According to DFT (r2SCAN), tetragonal Al2 Ir1 (P4/mmm) has an electronic density of states near the Fermi level (within about 0.4 eV) of 0.276 states/eV per atom. At the DFT (LDA) level, a Cu dopant on an Ir site (CuIr) in orthorhombic Ir1 Ni1 Si2 (Pmn2_1) (25% Cu doping) shows an electronic density of states near the Fermi level (within about 0.4 eV) of 0.253 states/eV per atom. According to optB88-vdW, an In dopant on a Sn site (InSn) in monoclinic Pt1 Sn1 Te4 (P2/m) (1 of 4 replaced) has an electronic density of states near the Fermi level (within about 0.4 eV) of 0.373 states/eV per atom. At the DFT (LDA) level, neutral Al on the Co site (AlCo) (site 2 of 3) in cubic Al9 Co7 (Pm-3m) (cell size N_atoms = 32) shows an electronic density of states near the Fermi level (within about 0.4 eV) of 0.514 states/eV per atom, a near-EF spin polarization of 5.32 %, a cell spin magnetic moment of 3.355 μ_B and a maximum local spin moment of 0.405 μ_B. According to TPSS, Mo substituting for Hf (next to 6 N) in Hf2NbCN2 (P3m1) (1 in 8) has an electronic density of states near the Fermi level (within about 0.4 eV) of 0.280 states/eV per atom. At the DFT-PBEsol level, a neutral Au vacancy (VAu) in cubic Laves phase Au2Na (cell size N_atoms = 24) shows an electronic density of states near the Fermi level (within about 0.4 eV) of 0.260 states/eV per atom. At the DFT-PBEsol level, triclinic Fe1 Pd1 Pt1 (P1) shows an electronic density of states near the Fermi level (within about 0.4 eV) of 0.818 states/eV per atom, a near-EF spin polarization of -45.98 % and a maximum local spin moment of 3.130 μ_B. According to DFT-PBEsol, a B dopant on a Ge site (BGe) (site 4 of 7) in monoclinic Ge7 Si2 Sn1 (Cm) (1 of 21 replaced) has an electronic density of states near the Fermi level (within about 0.4 eV) of 0.102 states/eV per atom.